Calculated properties

trigonal Ag2ClI [No. 156], +1% uniaxial strain along [11-20] / GGA-PBEsol / lowest optical phonon at the zone centre (negative if imaginary) 16.21 cm⁻¹